When MnFe4Ni15 (space group P4/mmm) is calculated with SOGGA, the magnetic moment is 1.21 μ_B/atom.